Calculated properties

Crystal	Space group	System	Method	Remark	Result
Cl adatom on Al(110)	-	-	transition-state theory on RPBE with r2SCAN+rVV10's prefactor	the same calculation in r2SCAN+rVV10 missed its lab check on barriers	rate per path of hopping in the second easiest direction (25 °C) 230000 s⁻¹; rate per path of hopping in the second easiest direction (100 °C) 5.3e+06 s⁻¹; rate per path of hopping in the second easiest direction (250 °C) 1.9e+08 s⁻¹; rate per path of hopping in the second easiest direction (400 °C) 1.4e+09 s⁻¹
bare Rh(111)	-	I atom (bonded to Ti, and to 3 Rh of the surface; one of 3 alike) of intact adsorbed TiI4, coverage 1.01 per nm²	r2SCAN ΔSCF on r2SCAN+rVV10 geometries	its lab check passed, but had no case like this; partly dissociated, with a bond stretched by over 18%; at best metastable, as a reacted form is lower	core-level I 3d5/2 binding energy (from the Fermi level, calibrated to one measured line) 619.90 eV
amorphous oxide of In and Ga in the atomic ratio 3:1	-	O atom (bonded to 4 In; 3.39 Å from the defect) at an O vacancy holding two H (charge +2; as one H on metal and a hydroxyl; the missing O was bonded to 3 In and 1 Ga; nearest metals In at 2.1 Å, Ga at 2.2 Å, In at 2.2 Å, In at 2.5 Å and In at 3.4 Å)	r2SCAN	such values missed their lab check; a learned potential made the glass	quadrupole coupling C_Q of ¹⁷O -2.25 MHz; field-gradient asymmetry η 0.64
OH-terminated α-cristobalite SiO2(101) with 4.9 single Si-OH groups per nm²	-	gain peak (mostly the antisymmetric C-H stretch of CH3 bonded to N; the higher in wavenumber of 2 such) in the infrared difference spectrum (after less before, reacting groups only, field normal to the surface, 20 cm-1 line width) of the step Hf-O-H* + Zr(NMe2)4 → Hf-O-Zr(NMe2)3* + HNMe2 (earlier: HfCl4 binds at O-H and loses Cl as HCl, then H2O replaces the grafted group's Cl with OH, releasing HCl (three times)), 1.6 nm² cell	r2SCAN+rVV10	such values missed their lab check in r2SCAN+rVV10; the product may have lower forms	harmonic wavenumber 3057 cm-1
reaction SiH(CH3)3* → SiH(CH3)2* + CH3* on Ru(0001) precovered with 2.5 acac per nm²	-	1.59 nm² cell, acac: acetylacetonate	rev-vdW-DF2	the saddle has no imaginary mode on a rigid slab; DFT didn't follow the whole path; an earlier saddle may be higher	C-Si distance in the transition state (breaking bond) 3.09 Å; net Bader charge on the adsorbate in the transition state -0.07 e; zero-point correction to the forward barrier -0.07 eV
polar orthorhombic Hf0.5Zr0.5O2 (space group 29) with cation-site Sr at 6.25% and compensating O vacancies on 3.12% of the O sublattice	-	(111) film at -2% biaxial strain, one quasi-random Hf15Zr15Sr2O62 cell, uniform polarization reversal with the polar and spacer layers swapping roles	r2SCAN+rVV10	this method missed its lab check; real films switch at far lower fields	intrinsic coercive field from the path's steepest slope (forward) 7.3 MV/cm; intrinsic coercive field from the path's steepest slope (backward) 2.3 MV/cm
amorphous In-Ga-Zn-O (In:Ga:Zn = 4:2:3)	-	O atom (bonded to 2 In and 2 Zn; 3.87 Å from the defect) at interstitial H (charge +1; as a hydroxyl; nearest metals In at 2.6 Å, In at 2.7 Å, In at 2.8 Å, In at 2.9 Å and Ga at 3.1 Å)	r2SCAN	not checked against measurements; a learned potential made the glass; without the cell's charged background, about 0.2 eV higher per unit of positive charge; with the core hole its sign may differ	initial-state O 1s binding-energy shift (relative to its element's mean in the defect-free film) 0.33 eV; initial-state O 1s binding-energy shift (relative to the same atom without the defect) 0.00 eV
gas-phase ligand exchange TiH2CpCl + SiH4 → TiH3Cp + SiH3Cl	-	-	collision-limit rate theory on ωB97M-V//ωB97X-D3(BJ)	not checked against measurements; no saddle was found, and the real rate may be far lower; one step's saddle wasn't found in DFT	log10 of an upper bound on the rate constant in cm³ molecule⁻¹ s⁻¹ (100 °C, high-pressure limit) -25.8; log10 of an upper bound on the rate constant in cm³ molecule⁻¹ s⁻¹ (200 °C, high-pressure limit) -22.0; log10 of an upper bound on the rate constant in cm³ molecule⁻¹ s⁻¹ (300 °C, high-pressure limit) -19.5; log10 of an upper bound on the rate constant in cm³ molecule⁻¹ s⁻¹ (400 °C, high-pressure limit) -17.8
gaseous Si2Me6	-	name: hexamethyldisilane	G0W0@ωB97X-D3(BJ)//ωB97X-D3(BJ)	-	binding energy of occupied level 7 (counted from the highest, with levels of like energy grouped) 14.7 eV; binding energy of occupied level 8 (counted from the highest, with levels of like energy grouped) 16.3 eV
chlorine-on-oxygen substitutional defect in InGaZnO4 (amorphous)	-	at an O site originally bonded to Ga at 1.92 Å, Zn at 1.94 Å, Zn at 1.99 Å, Zn at 2.06 Å	HSE06	a learned potential made the glass; not checked against measurements; one site in one model	Fermi level, counted upwards from the conduction band minimum, at which the ion takes two electrons and parts into a neutral O vacancy and a distant ion (charge +1) 1.01 eV
alpha-Al2O3	R-3c	interstitial Ru, charge -1, spin 1/2, about C1 symmetry, nucleus: Al with 6 O at 1.80 to 1.99 Å, 4.55 Å from the atom with the most spin	r2SCAN on HSE06 geometries	this charge is never the stable one	quadrupole coupling eQVzz/h of ²⁷Al -4.76 MHz; net spin on the atom (in its Voronoi cell) 0.008 electrons
molybdenum phosphide	P-6m2	migration of the tantalum interstitial	r2SCAN	-	Bader charge of Ta (at the transition state) 0.87 e; magnetic moment of Ta (at the transition state) 0 μB; relaxation volume (at the transition state) 26.7 Å³; shortest Ta-P distance (at the transition state) 2.23 Å; shortest Ta-Mo distance (at the transition state) 2.41 Å
rutile SnO2	P42/mnm	In on Sn's site, charge +1, spin 1, about C2v symmetry, nucleus: Sn with 6 O at 2.05 to 2.08 Å, 3.64 Å from the atom with the most spin, mean of 4 alike	r2SCAN on HSE06 geometries	the isotropic part lacks core polarization	isotropic ¹¹⁹Sn hyperfine coupling a 16.2 MHz; axial ¹¹⁹Sn hyperfine coupling b (A∥ = a + 2b) -0.50 MHz
Ir(CH2CHCH2)3* → Ir(CH2CHCH2)2* + CH2CHCH2* on Ir(211) precovered with 7.7 O atoms/nm²	-	1.82 nm² cell	rev-vdW-DF2	this method missed its lab check on clean surfaces' barriers; it binds differently on the clean surface	energy of the transition state less that on the clean surface, both relative to the gas 3.96 eV
SiH2Cl2* → SiH2Cl* + Cl* on Si-terminated CoSi2(111) with 3.4 EtCp nm⁻² preadsorbed	-	1.49 nm² cell	RPBE//rev-vdW-DF2	the layer has a lower arrangement that the search missed; the clean surface was searched harder than the layer; only an estimate, as no saddle converged; the clean surface's cell may differ in width	energy of the transition state less that on the clean surface, both relative to the gas 1.67 eV
amorphous Nb2O5	-	one H2O molecule, at one cell's lowest site, centred 2.37 Å from the nearest atom of the undisturbed glass, closest contact H to O 1.82 Å, at rest	r2SCAN+rVV10	a learned potential made the glass; for the intact gas, which may also react with the glass	harmonic wavenumber of the guest with the glass held still (7th highest mode) 270 cm-1; harmonic wavenumber of the guest with the glass held still (8th highest mode) 230 cm-1; harmonic wavenumber of the guest with the glass held still (9th highest mode) 210 cm-1
CH3CH(CH3)NCHCHNC(CH3)CH3 on a NiSi(010) surface terminated by both Ni and Si atoms (indexed with b < a < c)	-	-	rev-vdW-DF2	-	shortest bond from adsorbate C to surface Si 1.98 Å; shortest bond from adsorbate N to surface Si 1.73 Å; shortest bond from adsorbate C to surface Ni 2.17 Å; longest C-C bond length within the adsorbate 1.54 Å; longest C-N bond length within the adsorbate 1.50 Å
adsorbate-free β-Si3N4(0001)	-	C atom (bonded to O and Co, and to N of the surface; one of 2 alike) of intact adsorbed CoCp(CO)2, coverage 0.67 per nm²	r2SCAN on r2SCAN+rVV10 geometries	the surface is metastable, as it has a lower form; less sure, as electrons probably drifted into a level that the hole pulls down	Bader charge of C (with the core hole, counting its charge) 0.09 e; adsorbate's gain of Bader electrons with the core hole (which overstates the charge transfer) 1.07
tungsten semicarbide	P-31m	Rh solute, rich limits set by the pure elements or spontaneous vacancies, ignoring other compounds	optB86b-vdW on r2SCAN geometries	not checked against measurements	equilibrium activation energy of diffusion as an interstitial, from its most stable site (W-rich) 4.65 eV; equilibrium activation energy of diffusion as an interstitial, from its most stable site (C-rich) 4.73 eV
amorphous In-Ga-Zn-O (In:Ga:Zn = 3:2:1)	-	O atom (bonded to 3 In and 1 Ga; 3.60 Å from the defect) at interstitial H (charge -1; as H on metal; nearest metals Ga at 1.6 Å, Ga at 2.9 Å, In at 3.0 Å, Zn at 3.5 Å and Ga at 3.5 Å)	LAK on r2SCAN geometries	such values missed their lab check; a learned potential made the glass; usually not the lowest form at this charge	quadrupole coupling C_Q of ¹⁷O -1.28 MHz
P on Si's site with added H near the interface of nitrided SiO2 on the polar faces of 4H-SiC	-	5.8 Å into the 4H-SiC from interface 1, the Si face, (0001), of 4H-SiC against nitrided SiO2	HSE06	one site in one model; a metastable level; this method missed its lab check	transition level above valence band of 4H-SiC (+1/0) 1.11 eV
wurtzite AlN	P63mc	Ti on Al's site next to Y on Al's site, charge -1, spin 1, about Cs symmetry, nucleus: Al with 4 N at 1.83 to 1.91 Å, 3.17 Å from the atom with the most spin, mean of 2 alike	PBEsol on HSE06 geometries	-	quadrupole coupling eQVzz/h of ²⁷Al -3.42 MHz; net spin on the atom (in its Voronoi cell) 0.016 electrons
A-lanthana	-	carbon at the oxygen position (C_O), net spin 1 μB at charge -1 and 0 μB at charge -2	r2SCAN	the host also self-traps holes; such barriers missed their lab check, and real ones can be far lower	classical capture barrier from the configuration-coordinate curves (hole capture at charge -2) 2.01 eV; Marcus capture barrier (hole capture at charge -2) 1.91 eV
Si-doped GaAlAs2 (P-4m2, 6.25% of Ga sites substituted, 6.8×10²⁰ cm⁻³)	-	ordered alloy, periodic array of neutral dopants, at the undoped r2SCAN lattice, no spin-orbit coupling	HSE06 on r2SCAN geometries	not checked against measurements	shift on doping of the lowest level into which the conduction band edge splits -0.283 eV; spectral weight of the lowest level into which the conduction band edge splits 33 %; shift on doping of the second-lowest level into which the conduction band edge splits -0.078 eV; spectral weight of the second-lowest level into which the conduction band edge splits 46 %; shift on doping of the third-lowest level into which the conduction band edge splits 0.003 eV; spectral weight of the third-lowest level into which the conduction band edge splits 14 %